We ran a fit to the RPA's screening (on r²SCAN's bands) on BaIn2P2 (No. 11) and found that its inverse range of the screening is 1.19 Å⁻¹.
When B2 ZrCo (Pm-3m) is calculated with r2SCAN, the density is 7.54 g/cm³, the energy above competing phases is -128 meV/atom, the cohesive energy is 5.53 eV/atom and the states at Fermi level is 0.52 per eV per atom. Measurements on it find a density of 7.7 g/cm³.
When half-Heusler ZrCoBi is calculated with r²SCAN+rVV10, the energy of formation is -0.44 eV/atom.
We ran r2SCAN on the (105) Sr3In2O5F2 surface (No. 139) (remark: perhaps lowered by a distortion) and found that its surface energy is 0.89 J/m2.
We ran r2SCAN on PdPt3 (I4/mmm) and found that its volume is 15.2 Å³/atom.
When spinel MgSc2Se4 (Fd-3m) is calculated with r2SCAN, the net moment is 0.00 μB/atom.
When Sc3Ga (No. 194) is calculated with r2SCAN, the net moment is 0.46 μB/atom.
We ran r2SCAN on YTaC2 (No. 166) and found that its volume is 13.2 Å³/atom.